formula & case & functional & remark & 0 K thermochemical threshold energy [eV] \\
\hline
gas-phase reaction e + LiF → Li⁺ + F + 2e & - & r2SCAN-D4//ωB97X-D3(BJ) & not checked against measurements & 11.13 \\
the gas-phase dissociative ionization e⁻ + AlMe2(OiPr) → AlMe2 + OiPr⁺ (rearranged) + 2 e⁻ & - & ωB97M-V//ωB97X-D3(BJ) & not checked against measurements & 10.70 \\
gas-phase dissociative electron attachment e⁻ + Rh(acac)(CO) → Rh(CO)⁻ + acac & acac: acetylacetonato & B2GP-PLYP-D3(BJ)//ωB97X-D3(BJ) & not checked against measurements & 1.91 \\
Cd⁺ + OH + 2e⁻ product channel in the electron ionization of gas-phase Cd(OH) & - & PBE0-D3(BJ)//ωB97X-D3(BJ) & not checked against measurements & 10.13 \\
electron-impact dissociative attachment of CF$_3$CH$_2$CHF$_2$ gas forming CHF$_2$CH$_2$CF$_2$ and F⁻ & parent molecule: 1,1,1,3,3-pentafluoropropane & CCSD(T)//ωB97X-D3(BJ) & not checked against measurements & 2.06 \\
LiF⁻ production from (LiF)2(g) by electron attachment with loss of neutral LiF & - & r2SCAN-D4//ωB97X-D3(BJ) & not checked against measurements & 2.20 \\
electron-impact dissociative attachment of TiF$_2$ gas forming TiF and F⁻ & - & B2GP-PLYP-D3(BJ)//ωB97X-D3(BJ) & not checked against measurements & 3.10 \\
gas-phase ion-pair formation e⁻ + InH2(OSiMe3) → InH(OSiMe3)⁺ + H⁻ + e⁻ & - & B2GP-PLYP-D3(BJ)//ωB97X-D3(BJ) & not checked against measurements & 9.07 \\
the gas-phase dissociative electron attachment e⁻ + YCl2(OMe) → YCl(OMe)⁻ + Cl & - & ωB97M-V//ωB97X-D3(BJ) & not checked against measurements & 4.24 \\
the gas-phase dissociative electron attachment e⁻ + TeI4 → TeI3 + I⁻ & - & CCSD(T)//ωB97X-D3(BJ) & not checked against measurements & -1.93 \\
gas-phase dissociative ionization e⁻ + NiMe2 → NiMe + CH3⁺ + 2 e⁻ & - & B2GP-PLYP-D3(BJ)//ωB97X-D3(BJ) & not checked against measurements; a ground state's spin is unsure; spin-contaminated & 11.89 \\
gas-phase ion-pair formation e⁻ + Hf(CH2tBu)Cl3 → Hf(CH2tBu)Cl2⁺ (rearranged) + Cl⁻ + e⁻ & - & ωB97M-V//ωB97X-D3(BJ) & not checked against measurements & 7.95 \\
ZrO⁺ + Cl + 2e⁻ channel in electron ionization of gaseous ZrOCl & - & PBE0-D3(BJ)//ωB97X-D3(BJ) & not checked against measurements & 11.59 \\
gas-phase dissociative electron attachment e⁻ + Ge(iPr)Cl3 → GeCl3⁻ + iPr & - & PBE0-D3(BJ)//ωB97X-D3(BJ) & not checked against measurements & -0.73 \\
gas-phase dissociative electron attachment e⁻ + InMe3(py) → InMe3⁻ + pyridine & py: pyridine & PBE0-D3(BJ)//ωB97X-D3(BJ) & not checked against measurements & 0.46 \\
the gas-phase dissociative electron attachment e⁻ + CuCl(NMe3) → CuCl⁻ + NMe3 & - & r2SCAN-D4//ωB97X-D3(BJ) & not checked against measurements & 0.53 \\
dissociative electron attachment to gas-phase MoCl$_3$I yielding MoCl$_2$I⁻ + Cl & - & ωB97M-V//ωB97X-D3(BJ) & not checked against measurements & 0.61 \\
the gas-phase ion-pair formation e⁻ + Nb(SH)5 → Nb(SH)4⁺ + SH⁻ + e⁻ & - & B2GP-PLYP-D3(BJ)//ωB97X-D3(BJ) & not checked against measurements & 7.15 \\
the gas-phase dissociative electron attachment e⁻ + CHClI2 → CClI2 + H⁻ & - & ωB97M-V//ωB97X-D3(BJ) & not checked against measurements & 3.14 \\
dissociative electron capture by gaseous W(CO)$_2$(NH$_3$) to form the W(CO)$_2$⁻ anion and neutral NH$_3$ & - & ωB97M-V//ωB97X-D3(BJ) & not checked against measurements; spin-contaminated & -0.07 \\
gas-phase ion-pair formation e⁻ + Ta(NtBu)(NEtMe)3 → Ta(NtBu)(NEtMe)2⁻ + NEtMe⁺ (rearranged) + e⁻ & - & B2GP-PLYP-D3(BJ)//ωB97X-D3(BJ) & not checked against measurements & 8.78 \\
reaction SiFBr$_2$I(g) + e⁻ → SiFBr$_2$⁺(g) + I⁻(g) + e⁻ & - & ωB97M-V//ωB97X-D3(BJ) & not checked against measurements & 7.99 \\
VF⁺ + O + 2e⁻ channel in electron ionization of gaseous VOF & - & ωB97M-V//ωB97X-D3(BJ) & not checked against measurements; unsure, as CCSD(T) disagrees & 13.60 \\
the gas-phase dissociative ionization e⁻ + PH3 → PH2⁺ + H + 2 e⁻ & - & PBE0-D3(BJ)//ωB97X-D3(BJ) & not checked against measurements & 13.35 \\
gas-phase dissociative ionization e⁻ + PtCp(OH) → Pt(OH)⁺ + Cp + 2 e⁻ & - & r2SCAN-D4//ωB97X-D3(BJ) & not checked against measurements & 12.72 \\
SiCl$_2$(NiPr$_2$)⁺ + Cl + 2e⁻ channel in electron ionization of gaseous SiCl$_3$(NiPr$_2$) & - & ωB97M-V//ωB97X-D3(BJ) & not checked against measurements & 11.14 \\
the gas-phase dissociative ionization e⁻ + MoMeCl4 → MoMeCl3 + Cl⁺ + 2 e⁻ & - & PBE0-D3(BJ)//ωB97X-D3(BJ) & not checked against measurements & 15.09 \\
dissociative attachment (e + RhCl → Rh⁻ + Cl, gas phase) & - & PBE0-D3(BJ)//ωB97X-D3(BJ) & not checked against measurements; an atom's spin-orbit lowering may be too small & 2.60 \\
dissociative ionization of gaseous SnOBr into SnO + Br⁺ + 2 e⁻ by electron impact & - & CCSD(T)//ωB97X-D3(BJ) & not checked against measurements & 12.80 \\
dissociative electron attachment to gas-phase IrClBr$_3$ yielding IrBr$_3$⁻ + Cl & - & PBE0-D3(BJ)//ωB97X-D3(BJ) & not checked against measurements; a ground state's spin is unsure & -0.93 \\
the gas-phase dissociative ionization e⁻ + HfH → Hf + H⁺ + 2 e⁻ & - & PBE0-D3(BJ)//ωB97X-D3(BJ) & not checked against measurements; an atom's spin-orbit lowering may be too small & 16.29 \\
dissociative ionization of gaseous N$_2$O into NO + N⁺ + 2 e⁻ by electron impact & parent molecule: nitrous oxide & CCSD(T)//ωB97X-D3(BJ) & - & 19.29 \\